Crystal & Symmetry & Theory & Remark & Volume [Å³/atom] \\
\hline
Li3AsSe4 & P-43m & SCAN+rVV10 & - & 23.3 \\
Ti4N3O & Cmmm & TM & - & 9.6 \\
MnCo2Al3 & Cmmm & hybrid DFT (HSE06) & not the ground state & 12.6 \\
NbMoRh2Al4 & P-4m2 & hybrid DFT (HSE06) & - & 14.9 \\